Relaxed structures from a DFT study of Al(MeCp)(CH3)2 adsorbed on Al-terminated D023-ZrAl3(110)

They can include metastable forms and reference structures, such as a clean host or a free molecule. Learned potentials proposed many of the starting structures, and made any amorphous part.

A slab (Al67C8H13Zr18), relaxed in rev-vdW-DF2 with the first 48 atoms held:
106
Lattice="12.1265 0 0 -0.2084 12.1247 0 0 0 25" pbc="T T F"
Al 6.063 0 6
Al 0.993 1.01 6
Al 8.05 2.021 6
Al 2.979 3.031 6
Al 10.036 4.042 6
Al 4.966 5.052 6
Al -0.104 6.062 6
Al 6.952 7.073 6
Al 1.882 8.083 6
Al 8.938 9.094 6
Al 3.869 10.104 6
Al 10.925 11.114 6
Al 3.529 0.505 7.417
Zr 10.662 1.439 7.417
Zr 5.437 2.602 7.417
Al 0.444 3.537 7.417
Al 7.502 4.546 7.417
Zr 2.508 5.481 7.417
Zr 9.41 6.644 7.417
Al 4.416 7.579 7.417
Al 11.474 8.588 7.417
Zr 6.481 9.523 7.417
Zr 1.256 10.685 7.417
Al 8.389 11.62 7.417
Al 6.063 0 8.834
Al 0.993 1.01 8.834
Al 8.05 2.021 8.834
Al 2.979 3.031 8.834
Al 10.036 4.042 8.834
Al 4.966 5.052 8.834
Al -0.104 6.062 8.834
Al 6.952 7.073 8.834
Al 1.882 8.083 8.834
Al 8.938 9.094 8.834
Al 3.869 10.104 8.834
Al 10.925 11.114 8.834
Zr 3.451 0.581 10.25
Al 10.584 1.516 10.25
Al 5.515 2.525 10.25
Zr 0.522 3.46 10.25
Zr 7.423 4.623 10.25
Al 2.43 5.558 10.25
Al 9.488 6.567 10.25
Zr 4.495 7.502 10.25
Zr 11.396 8.665 10.25
Al 6.403 9.599 10.25
Al 1.334 10.608 10.25
Zr 8.467 11.543 10.25
Al 6.069 0 11.582
Al 8.048 2.019 11.584
Al 10.038 4.04 11.592
Al -0.096 6.066 11.602
Al 1.867 8.078 11.618
Al 3.869 10.101 11.558
Al 0.997 1.015 11.694
Al 2.976 3.043 11.684
Al 6.957 7.077 11.685
Al 8.961 9.113 11.722
Al 10.907 11.098 11.716
Al 4.985 5.083 11.76
Zr 10.642 1.441 13.044
Zr 5.438 2.591 13.034
Zr 9.43 6.628 13.045
Zr 6.48 9.539 13.037
Zr 1.269 10.674 13.018
Zr 2.478 5.491 13.143
Al 11.454 8.627 13.343
Al 3.485 0.527 13.354
Al 0.488 3.448 13.35
Al 7.397 4.629 13.405
Al 8.457 11.556 13.415
Al 4.508 7.481 13.462
Al 6.069 0.01 14.232
Al 8.031 2.034 14.238
Al 10.016 4.03 14.246
Al 3.88 10.11 14.18
Al 11.983 6.054 14.292
Al 3.008 2.937 14.435
Al 1.906 8.132 14.376
Al 0.995 0.981 14.469
Al 7.009 7.118 14.466
Al 8.982 9.107 14.541
Al 10.924 11.079 14.535
Al 4.953 4.964 14.835
Al 2.031 5.084 15.916
H 1.266 9.572 16.456
H 11.276 7.917 16.637
H 4.543 8.034 16.572
C 1.319 8.505 16.675
C 5.336 4.941 16.818
H 0.816 2.972 16.876
C 0.182 7.651 16.861
H 6.383 4.619 16.952
H 2.551 2.69 17.087
C 1.772 3.472 17.113
C 2.47 7.84 17.168
H 3.816 9.517 17.229
H 4.706 4.2 17.339
H 5.217 5.91 17.323
C 3.836 8.422 17.326
C 0.625 6.453 17.422
C 2.068 6.535 17.574
H -0.007 5.629 17.752
H 1.719 3.808 18.164
H 2.668 5.902 18.229
H 4.251 8.175 18.316

A slab (Al67C8H13Zr18), relaxed in rev-vdW-DF2 with the first 48 atoms held:
106
Lattice="12.1265 0 0 -0.2084 12.1247 0 0 0 25" pbc="T T F"
Al 6.063 0 6
Al 0.993 1.01 6
Al 8.05 2.021 6
Al 2.979 3.031 6
Al 10.036 4.042 6
Al 4.966 5.052 6
Al -0.104 6.062 6
Al 6.952 7.073 6
Al 1.882 8.083 6
Al 8.938 9.094 6
Al 3.869 10.104 6
Al 10.925 11.114 6
Al 3.529 0.505 7.417
Zr 10.662 1.439 7.417
Zr 5.437 2.602 7.417
Al 0.444 3.537 7.417
Al 7.502 4.546 7.417
Zr 2.508 5.481 7.417
Zr 9.41 6.644 7.417
Al 4.416 7.579 7.417
Al 11.474 8.588 7.417
Zr 6.481 9.523 7.417
Zr 1.256 10.685 7.417
Al 8.389 11.62 7.417
Al 6.063 0 8.834
Al 0.993 1.01 8.834
Al 8.05 2.021 8.834
Al 2.979 3.031 8.834
Al 10.036 4.042 8.834
Al 4.966 5.052 8.834
Al -0.104 6.062 8.834
Al 6.952 7.073 8.834
Al 1.882 8.083 8.834
Al 8.938 9.094 8.834
Al 3.869 10.104 8.834
Al 10.925 11.114 8.834
Zr 3.451 0.581 10.25
Al 10.584 1.516 10.25
Al 5.515 2.525 10.25
Zr 0.522 3.46 10.25
Zr 7.423 4.623 10.25
Al 2.43 5.558 10.25
Al 9.488 6.567 10.25
Zr 4.495 7.502 10.25
Zr 11.396 8.665 10.25
Al 6.403 9.599 10.25
Al 1.334 10.608 10.25
Zr 8.467 11.543 10.25
Al 6.068 -0.001 11.582
Al 8.048 2.018 11.584
Al 10.038 4.039 11.592
Al -0.096 6.066 11.602
Al 1.867 8.078 11.616
Al 3.869 10.1 11.559
Al 0.996 1.014 11.693
Al 2.976 3.042 11.683
Al 6.958 7.077 11.685
Al 8.961 9.113 11.722
Al 10.907 11.097 11.716
Al 4.986 5.083 11.76
Zr 10.641 1.441 13.044
Zr 5.438 2.59 13.034
Zr 9.43 6.627 13.045
Zr 6.479 9.539 13.038
Zr 1.268 10.671 13.019
Zr 2.48 5.489 13.139
Al 11.452 8.625 13.343
Al 3.485 0.525 13.355
Al 0.49 3.446 13.354
Al 7.398 4.629 13.403
Al 8.456 11.556 13.415
Al 4.508 7.48 13.456
Al 6.068 0.009 14.233
Al 8.031 2.034 14.239
Al 10.017 4.029 14.247
Al 3.877 10.107 14.183
Al 11.986 6.05 14.294
Al 3.009 2.934 14.436
Al 1.903 8.126 14.371
Al 0.993 0.978 14.467
Al 7.009 7.118 14.465
Al 8.982 9.106 14.541
Al 10.922 11.078 14.535
Al 4.956 4.965 14.831
Al 2.064 5.081 15.91
H 1.164 9.533 16.454
H 4.508 8.079 16.593
H 11.235 7.808 16.654
C 1.256 8.471 16.682
C 5.341 4.965 16.814
H 0.879 2.973 16.919
H 6.39 4.652 16.948
C 0.151 7.577 16.868
H 2.615 2.653 17.03
C 1.857 3.453 17.101
C 2.431 7.844 17.164
H 3.729 9.562 17.194
H 4.718 4.228 17.349
H 5.218 5.942 17.307
C 3.778 8.47 17.323
C 0.638 6.394 17.426
C 2.078 6.525 17.569
H 0.038 5.548 17.76
H 1.875 3.784 18.155
H 2.704 5.912 18.219
H 4.185 8.265 18.326

A slab (Al67C8H13Zr18), relaxed in rev-vdW-DF2 with the first 48 atoms held:
106
Lattice="12.1265 0 0 -0.2084 12.1247 0 0 0 25" pbc="T T F"
Al 6.063 0 6
Al 0.993 1.01 6
Al 8.05 2.021 6
Al 2.979 3.031 6
Al 10.036 4.042 6
Al 4.966 5.052 6
Al -0.104 6.062 6
Al 6.952 7.073 6
Al 1.882 8.083 6
Al 8.938 9.094 6
Al 3.869 10.104 6
Al 10.925 11.114 6
Al 3.529 0.505 7.417
Zr 10.662 1.439 7.417
Zr 5.437 2.602 7.417
Al 0.444 3.537 7.417
Al 7.502 4.546 7.417
Zr 2.508 5.481 7.417
Zr 9.41 6.644 7.417
Al 4.416 7.579 7.417
Al 11.474 8.588 7.417
Zr 6.481 9.523 7.417
Zr 1.256 10.685 7.417
Al 8.389 11.62 7.417
Al 6.063 0 8.834
Al 0.993 1.01 8.834
Al 8.05 2.021 8.834
Al 2.979 3.031 8.834
Al 10.036 4.042 8.834
Al 4.966 5.052 8.834
Al -0.104 6.062 8.834
Al 6.952 7.073 8.834
Al 1.882 8.083 8.834
Al 8.938 9.094 8.834
Al 3.869 10.104 8.834
Al 10.925 11.114 8.834
Zr 3.451 0.581 10.25
Al 10.584 1.516 10.25
Al 5.515 2.525 10.25
Zr 0.522 3.46 10.25
Zr 7.423 4.623 10.25
Al 2.43 5.558 10.25
Al 9.488 6.567 10.25
Zr 4.495 7.502 10.25
Zr 11.396 8.665 10.25
Al 6.403 9.599 10.25
Al 1.334 10.608 10.25
Zr 8.467 11.543 10.25
Al 3.878 10.11 11.538
Al 8.047 2.017 11.566
Al 10.04 4.045 11.579
Al -0.102 6.061 11.586
Al 1.894 8.076 11.572
Al 1.016 1.032 11.72
Al 2.971 3.015 11.72
Al 4.976 5.057 11.717
Al 6.931 7.064 11.713
Al 8.941 9.113 11.707
Al 10.921 11.118 11.683
Al 5.845 12.114 11.707
Zr 10.659 1.461 13.033
Zr 5.455 2.596 13.039
Zr 2.493 5.476 13.048
Zr 9.405 6.644 13.023
Zr 1.271 10.67 13.032
Zr 6.467 9.498 13.143
Al 4.442 7.491 13.34
Al 3.515 0.544 13.388
Al 0.515 3.469 13.417
Al 7.443 4.602 13.397
Al 11.391 8.655 13.388
Al 8.423 11.576 13.431
Al 8.065 2.048 14.202
Al 10.04 4.057 14.227
Al 11.999 6.059 14.233
Al 1.842 8.063 14.214
Al 3.8 10.075 14.154
Al 10.942 11.14 14.442
Al 1.016 1.014 14.537
Al 2.987 2.993 14.54
Al 4.97 5.042 14.541
Al 6.053 0.022 14.616
Al 6.963 7.018 14.563
Al 8.976 9.071 14.618
Al 5.856 9.249 15.9
C 5.77 0.298 16.604
H 8.72 11.855 16.562
H 5.266 1.275 16.692
H 3.748 7.988 16.752
H 10.35 8.696 16.753
H 8.79 6.507 16.929
C 9.265 8.705 16.88
H 3.405 9.719 16.905
C 4.199 8.962 17.011
C 8.463 7.531 17.099
H 4.921 11.684 17.114
H 6.72 0.37 17.156
C 8.519 9.838 17.313
C 9.023 11.238 17.427
H 10.121 11.263 17.48
C 7.224 7.935 17.591
C 7.225 9.385 17.681
H 6.414 7.277 17.902
H 4.462 8.934 18.082
H 6.525 9.98 18.269
H 8.623 11.725 18.329

A slab (Al67C8H13Zr18), relaxed in rev-vdW-DF2 with the first 48 atoms held:
106
Lattice="12.1265 0 0 -0.2084 12.1247 0 0 0 25" pbc="T T F"
Al 6.063 0 6
Al 0.993 1.01 6
Al 8.05 2.021 6
Al 2.979 3.031 6
Al 10.036 4.042 6
Al 4.966 5.052 6
Al -0.104 6.062 6
Al 6.952 7.073 6
Al 1.882 8.083 6
Al 8.938 9.094 6
Al 3.869 10.104 6
Al 10.925 11.114 6
Al 3.529 0.505 7.417
Zr 10.662 1.439 7.417
Zr 5.437 2.602 7.417
Al 0.444 3.537 7.417
Al 7.502 4.546 7.417
Zr 2.508 5.481 7.417
Zr 9.41 6.644 7.417
Al 4.416 7.579 7.417
Al 11.474 8.588 7.417
Zr 6.481 9.523 7.417
Zr 1.256 10.685 7.417
Al 8.389 11.62 7.417
Al 6.063 0 8.834
Al 0.993 1.01 8.834
Al 8.05 2.021 8.834
Al 2.979 3.031 8.834
Al 10.036 4.042 8.834
Al 4.966 5.052 8.834
Al -0.104 6.062 8.834
Al 6.952 7.073 8.834
Al 1.882 8.083 8.834
Al 8.938 9.094 8.834
Al 3.869 10.104 8.834
Al 10.925 11.114 8.834
Zr 3.451 0.581 10.25
Al 10.584 1.516 10.25
Al 5.515 2.525 10.25
Zr 0.522 3.46 10.25
Zr 7.423 4.623 10.25
Al 2.43 5.558 10.25
Al 9.488 6.567 10.25
Zr 4.495 7.502 10.25
Zr 11.396 8.665 10.25
Al 6.403 9.599 10.25
Al 1.334 10.608 10.25
Zr 8.467 11.543 10.25
Al 8.058 2.027 11.561
Al -0.104 6.065 11.557
Al 1.89 8.082 11.58
Al 3.871 10.102 11.586
Al 5.859 12.121 11.581
Al 0.994 1.02 11.712
Al 2.963 3.023 11.703
Al 10.02 4.042 11.704
Al 4.977 5.069 11.715
Al 6.94 7.059 11.716
Al 8.95 9.1 11.709
Al 10.906 11.097 11.732
Zr 5.433 2.593 13.027
Zr 2.508 5.485 13.05
Zr 9.426 6.646 13.024
Zr 1.258 10.676 13.039
Zr 10.618 1.443 13.076
Zr 6.468 9.523 13.054
Al 7.49 4.593 13.345
Al 11.436 8.607 13.321
Al 8.427 11.523 13.32
Al 3.426 0.598 13.358
Al 4.484 7.516 13.41
Al 0.52 3.438 13.509
Al 7.935 2.021 14.177
Al -0.095 6.059 14.187
Al 1.887 8.079 14.226
Al 3.851 10.108 14.237
Al 5.81 12.118 14.233
Al 5.006 5.07 14.51
Al 6.968 7.033 14.528
Al 8.966 9.084 14.533
Al 10.979 10.975 14.54
Al 3.043 3.065 14.65
Al 10.032 4.094 14.593
Al 0.951 0.903 14.69
Al 9.955 0.991 15.672
H 3.504 0.62 16.531
C 9.616 4.354 16.552
C 2.732 1.365 16.72
H 1.741 5.447 16.737
H 8.595 4.005 16.786
H 9.647 5.437 16.753
C 1.339 1.103 16.888
C 2.938 2.762 16.88
H 3.919 3.212 17.048
H 0.945 0.11 17.119
C 0.725 2.354 17.274
C 1.674 3.36 17.27
H 10.309 3.865 17.253
H 11.8 2.484 17.521
C 9.471 0.743 17.567
C 1.472 4.803 17.594
H 8.482 12.094 17.644
H 0.426 5.01 17.86
H 9.079 1.67 18.01
H 10.333 0.408 18.165
H 2.109 5.115 18.438

A slab (Al67C8H13Zr18), relaxed in rev-vdW-DF2 with the first 48 atoms held:
106
Lattice="12.1265 0 0 -0.2084 12.1247 0 0 0 25" pbc="T T F"
Al 6.063 0 6
Al 0.993 1.01 6
Al 8.05 2.021 6
Al 2.979 3.031 6
Al 10.036 4.042 6
Al 4.966 5.052 6
Al -0.104 6.062 6
Al 6.952 7.073 6
Al 1.882 8.083 6
Al 8.938 9.094 6
Al 3.869 10.104 6
Al 10.925 11.114 6
Al 3.529 0.505 7.417
Zr 10.662 1.439 7.417
Zr 5.437 2.602 7.417
Al 0.444 3.537 7.417
Al 7.502 4.546 7.417
Zr 2.508 5.481 7.417
Zr 9.41 6.644 7.417
Al 4.416 7.579 7.417
Al 11.474 8.588 7.417
Zr 6.481 9.523 7.417
Zr 1.256 10.685 7.417
Al 8.389 11.62 7.417
Al 6.063 0 8.834
Al 0.993 1.01 8.834
Al 8.05 2.021 8.834
Al 2.979 3.031 8.834
Al 10.036 4.042 8.834
Al 4.966 5.052 8.834
Al -0.104 6.062 8.834
Al 6.952 7.073 8.834
Al 1.882 8.083 8.834
Al 8.938 9.094 8.834
Al 3.869 10.104 8.834
Al 10.925 11.114 8.834
Zr 3.451 0.581 10.25
Al 10.584 1.516 10.25
Al 5.515 2.525 10.25
Zr 0.522 3.46 10.25
Zr 7.423 4.623 10.25
Al 2.43 5.558 10.25
Al 9.488 6.567 10.25
Zr 4.495 7.502 10.25
Zr 11.396 8.665 10.25
Al 6.403 9.599 10.25
Al 1.334 10.608 10.25
Zr 8.467 11.543 10.25
Al 6.067 0.002 11.585
Al 8.046 2.019 11.585
Al 10.038 4.04 11.59
Al -0.099 6.069 11.598
Al 1.875 8.079 11.599
Al 3.87 10.102 11.577
Al 0.99 1.006 11.688
Al 2.966 3.029 11.701
Al 4.975 5.07 11.715
Al 6.959 7.075 11.691
Al 8.962 9.111 11.722
Al 10.906 11.092 11.721
Zr 10.638 1.441 13.039
Zr 9.439 6.628 13.039
Zr 6.481 9.545 13.038
Zr 1.271 10.66 13.031
Zr 5.431 2.604 13.054
Zr 2.506 5.488 13.101
Al 3.467 0.55 13.398
Al 0.508 3.454 13.381
Al 7.447 4.611 13.398
Al 4.504 7.509 13.405
Al 11.45 8.613 13.357
Al 8.456 11.554 13.415
Al 6.062 0.011 14.238
Al 8.037 2.023 14.24
Al 10.037 4.034 14.241
Al 3.875 10.107 14.214
Al -0.086 6.025 14.315
Al 1.907 8.082 14.318
Al 0.963 0.965 14.451
Al 7 7.107 14.459
Al 8.98 9.101 14.54
Al 10.917 11.075 14.537
Al 2.984 2.964 14.553
Al 5.03 5.029 14.627
Al 2.811 5.15 15.98
H 10.989 7.292 16.574
H 0.701 9.262 16.554
H 5.945 4.833 16.723
H 2.979 2.26 16.777
C 2.45 3.229 16.843
C 4.928 5.262 16.801
C -0.079 7.162 16.799
C 0.91 8.214 16.77
H 4.16 8.316 16.814
H 1.372 3.009 16.869
H 5.058 6.303 17.129
C 0.524 6.014 17.287
C 2.118 7.716 17.252
H 0.031 5.061 17.475
C 1.938 6.293 17.512
C 3.352 8.509 17.542
H 3.139 9.587 17.512
H 4.502 4.679 17.635
H 2.742 3.584 17.849
H 2.475 5.822 18.344
H 3.751 8.265 18.54
